Compound & Symmetry & Case & Functional & Remark & Result \\
\hline
InNb5 & No. 123 & +3.6% biaxial strain in the (001) plane & optB88-vdW & - & density of states within about 0.2 eV of the Fermi level 0.820 states/eV per atom; energy relative to the unstrained cell 35.12 meV/atom; mean in-plane stress, positive in tension 7.870 GPa \\
BaGaMg2Zn & No. 107 & - & AM05 & - & density of states within about 0.2 eV of the Fermi level 0.628 states/eV per atom \\
Al3N2Sb & No. 119 & - & HSE06 & - & density of states within about 0.2 eV of the Fermi level 0.289 states/eV per atom \\
Mo5Ta & No. 65 & at 5 GPa & rVV10 & - & density of states within about 0.2 eV of the Fermi level 0.502 states/eV per atom \\
Mg3RuSc2 & No. 123 & - & HSE06 & - & density of states within about 0.2 eV of the Fermi level 0.352 states/eV per atom \\
hexagonal close-packed tin & - & - & r²SCAN & - & density of states within about 0.2 eV of the Fermi level 0.476 states/eV per atom; Drude plasma energy (mean over directions) 10.39 eV; Drude plasma energy (in the basal plane) 10.32 eV; Drude plasma energy (along c) 10.53 eV; resistivity times mean free path, ρλ (mean over directions) 6.922 10⁻¹⁶ Ω m²; resistivity times mean free path, ρλ (in the basal plane) 7.078 10⁻¹⁶ Ω m² \\
Mn2Sb2Sr & No. 164 & -1% biaxial strain in the (0001) plane & r²SCAN & not the ground state; doubtful: it relaxed to a cell whose proportions differ from the given one's by over 8% & density of states within about 0.2 eV of the Fermi level 0.267 states/eV per atom; spin polarisation near the Fermi level -58.27 %; largest spin moment on one atom 4.564 μB; energy relative to the unstrained cell 1.841 meV/atom; mean in-plane stress, positive in tension -0.978 GPa \\
HfSe2Te2V & No. 164 & - & LDA & - & density of states within about 0.2 eV of the Fermi level 0.591 states/eV per atom; spin polarisation near the Fermi level 45.00 %; largest spin moment on one atom 1.202 μB \\
MnNiTaTi & No. 216 & - & GW (G0W0@PBE) & - & density of states within about 0.2 eV of the Fermi level 1.190 states/eV per atom; mean Fermi velocity 2.562 10⁵ m/s \\
Nb5Pd & No. 65 & - & TM & - & density of states within about 0.2 eV of the Fermi level 0.872 states/eV per atom \\
Ag3BiS4 & No. 121 & - & r2SCAN+SOC & - & density of states within about 0.2 eV of the Fermi level 0.409 states/eV per atom \\
Ga3InP2Sb2 & No. 6 & -1.5% uniaxial strain along [100] & r²SCAN & - & density of states within about 0.2 eV of the Fermi level 0.027 states/eV per atom; energy relative to the unstrained cell 2.253 meV/atom; uniaxial stress, positive in tension -1.892 GPa \\
nickel germanide & No. 59 & - & r2SCAN+SOC & - & density of states within about 0.2 eV of the Fermi level 0.301 states/eV per atom; mean Fermi velocity 4.987 10⁵ m/s \\
Mo4AlC2As & P-6m2 & on the lattice of Nb4AlC2As & LDA & - & density of states within about 0.2 eV of the Fermi level 0.676 states/eV per atom \\
FeSbV & No. 194 & - & PBEsol & - & density of states within about 0.2 eV of the Fermi level 1.389 states/eV per atom \\
CoInSi & P21/m & +3% biaxial strain in the (010) plane, other dimensions held & r²SCAN & - & density of states within about 0.2 eV of the Fermi level 0.540 states/eV per atom; energy relative to the unstrained cell 24.16 meV/atom; mean in-plane stress, positive in tension 7.689 GPa \\
fluorite-type In2Pt & - & +1.5% uniaxial strain along [110] & WC & - & density of states within about 0.2 eV of the Fermi level 0.382 states/eV per atom; mean Fermi velocity 11.31 10⁵ m/s; energy relative to the unstrained cell 1.330 meV/atom; uniaxial stress, positive in tension 1.159 GPa \\
discandium carbide & No. 164 & +1% biaxial strain in the (0001) plane, other dimensions held & PBEsol & - & density of states within about 0.2 eV of the Fermi level 0.950 states/eV per atom; mean Fermi velocity 2.095 10⁵ m/s; energy relative to the unstrained cell 2.763 meV/atom; mean in-plane stress, positive in tension 2.405 GPa \\
Cu2HfZn & No. 123 & on the lattice of HfIr2Zn & PBEsol & - & density of states within about 0.2 eV of the Fermi level 0.866 states/eV per atom; Drude plasma energy (mean over directions) 5.922 eV; Drude plasma energy (in the basal plane) 5.251 eV; Drude plasma energy (along c) 7.075 eV; resistivity times mean free path, ρλ (mean over directions) 7.512 10⁻¹⁶ Ω m²; resistivity times mean free path, ρλ (in the basal plane) 8.995 10⁻¹⁶ Ω m² \\
PdSbZr6 & No. 200 & - & r²SCAN & - & density of states within about 0.2 eV of the Fermi level 0.826 states/eV per atom \\
YRu2Ga2C & P4/mmm & - & PBEsol & - & density of states within about 0.2 eV of the Fermi level 0.508 states/eV per atom; shear modulus (Hill average) 97.53 GPa; Young's modulus (Hill average) 247.4 GPa; elastic constant C11 385.3 GPa; elastic constant C12 128.0 GPa; elastic constant C13 90.09 GPa \\
Ru2Si & Fm-3m & at 12 GPa & r²SCAN & - & density of states within about 0.2 eV of the Fermi level 0.967 states/eV per atom; mean Fermi velocity 5.453 10⁵ m/s \\
C3NbTaV & No. 44 & - & r²SCAN & - & density of states within about 0.2 eV of the Fermi level 0.433 states/eV per atom; Drude plasma energy (mean over directions) 6.121 eV; resistivity times mean free path, ρλ (mean over directions) 7.987 10⁻¹⁶ Ω m² \\
MoRuTiV & No. 216 & - & SG4 & - & density of states within about 0.2 eV of the Fermi level 0.719 states/eV per atom; mean Fermi velocity 4.354 10⁵ m/s; shear modulus (Hill average) 101.5 GPa; Young's modulus (Hill average) 266.2 GPa; elastic constant C11 421.5 GPa; elastic constant C12 142.7 GPa \\
Ni3Sn & P63/mmc & +2.4% uniaxial strain along [1-100] & PBEsol & - & density of states within about 0.2 eV of the Fermi level 0.617 states/eV per atom; energy relative to the unstrained cell 4.792 meV/atom; uniaxial stress, positive in tension 4.997 GPa \\
GaInZr4 & No. 12 & - & HSE06 & - & density of states within about 0.2 eV of the Fermi level 0.399 states/eV per atom \\
S5SeSn2V & No. 156 & - & r2SCAN+D3(BJ) & - & density of states within about 0.2 eV of the Fermi level 0.174 states/eV per atom; spin polarisation near the Fermi level 87.17 %; largest spin moment on one atom 1.335 μB \\
NbMoRhAl5 & Pmm2 & - & r²SCAN & - & density of states within about 0.2 eV of the Fermi level 0.524 states/eV per atom \\
AgAu4Sn3 & No. 25 & -2% uniaxial strain along [001] & PBEsol+D3(BJ) & - & density of states within about 0.2 eV of the Fermi level 0.380 states/eV per atom \\
AgCu2Br4 & I-4 & on the lattice of AgCu2I4 & GFN1-xTB (tight binding) & - & density of states within about 0.2 eV of the Fermi level 2.282 states/eV per atom \\
CdPd2Zr & No. 225 & - & HSE06 & - & density of states within about 0.2 eV of the Fermi level 0.495 states/eV per atom; mean Fermi velocity 6.335 10⁵ m/s \\
AlAu2BaZn & No. 119 & - & HSE12s+SOC & - & density of states within about 0.2 eV of the Fermi level 0.410 states/eV per atom \\